At the PBEsol+D3 level, H12CuSnN2O6 (space group P-1) (-1.5% biaxial strain in the (100) plane) (remark: doubtful) shows a m$_{e}$* of 3.22 m0.
According to TPSS, hexagonal CdSe has a calculated smallest valence-to-conduction band gap at the same k-point of 0.771 eV. Experimentally, CdSe (P63mc) has a band gap of 1.74 eV (hexagonal).
At the PET-MAD-S 1.6+D3(BJ) (machine-learned potential) level, YCuTe$_{2}$ (space group P3m1) ((10$\bar{1}$0) in-plane biaxial strain of +2.4%, no out-of-plane cell relaxation) shows a total energy per atom referenced to zero strain of 11.96 meV per atom and a ⟨σ$_{∥}$⟩ (tension positive) of 2.776 GPa.
At the PBE+U level, spinel CdCo$_{2}$O$_{4}$ shows a lattice parameter a of 8.442 angstrom.
According to PBEsol, hexagonal diamond Sn (space group P6$_{3}$/mmc) ((11$\bar{2}$0) in-plane biaxial strain of -3%, no out-of-plane cell relaxation) has a lowest optical phonon frequency at Γ (imaginary shown as negative) of 15.14 cm-1.
At the PBE level, TlAlSb$_{2}$ (space group P$\bar{4}$m2) shows an isotropic shear modulus μ (Hill approximation) of 19.40 GPa, a polycrystalline Young's modulus (Hill) of 49.72 GPa, an elastic stiffness coefficient c$_{11}$ of 67.40 GPa, an elastic stiffness coefficient c$_{12}$ of 19.11 GPa, an elastic stiffness coefficient c$_{13}$ of 28.37 GPa and an elastic stiffness coefficient c$_{33}$ of 55.04 GPa.
According to LDA, ordered Ga$_{0.25}$Al$_{0.75}$As (space group Cm) (shear strain of +4.5% between the [001] and [010] directions) has a lowest optical phonon frequency at Γ (imaginary shown as negative) of 61.77 cm-1.
At the PET-MAD-S 1.6 (machine-learned potential) level, NbP (space group I4$_{1}$md) (-1.5% [001] uniaxial strain) shows a total energy per atom referenced to zero strain of 2.007 meV per atom and a σ (uniaxial, tension positive) of -2.699 GPa.
According to vdW-DF2, PbZnSSe (space group P3m1) (-1.5% [1$\bar{1}$00] uniaxial strain) (remark: doubtful: the gap is so narrow that the bands may be inverted) has a direction-averaged hole mass m$_{h}$ (harmonic mean) of 0.334 m0.
At the PBEsol level, GeSi$_{2}$ (space group P$\bar{3}$m1) (+1.2% [1$\bar{1}$00] uniaxial strain) shows a lowest optical phonon frequency at Γ (imaginary shown as negative) of 70.46 cm-1.
At the LDA level, ZnSnO2 (space group P4mm) shows a m$_{e}$* of 0.47 m0.
According to PET-OMat-S (machine-learned potential), In$_{2}$Ag$_{3}$Ge$_{2}$ (space group C2/m) (remark: doubtful) has an isotropic shear modulus μ (Hill approximation) of 14.81 GPa, a polycrystalline Young's modulus (Hill) of 40.64 GPa, a Poisson's ratio (Voigt–Reuss–Hill average) of 0.372, a polycrystalline P-wave velocity of 2.996 km s⁻¹, a S-wave velocity of the polycrystalline material of 1.351 km s⁻¹ and an elastic Debye temperature θ$_{D}$ of 166.0 K.
At the vdW-DF-cx level, Y$_{3}$TaO$_{7}$ (space group Cmmm) (at the lattice parameters of La$_{3}$TaO$_{7}$) (remark: doubtful) shows a m$_{e}$* of 0.68 m0.
At the SevenNet-0 (machine-learned potential) level, Ni6GeSi2 (space group P-62m) shows a formation energy of -0.5 eV per atom.
At the r²SCAN level, cinnabar HgTe shows a calculated smallest valence-to-conduction band gap at the same k-point of 1.129 eV. Experiment gives HgTe (zincblende, F-43m) a band gap of 0.0 eV (298 K, zero-gap, direct).
According to PBE, Ba$_{2}$VNiO$_{6}$ (space group P4/mmm) has a formation energy of -2.1 eV per atom.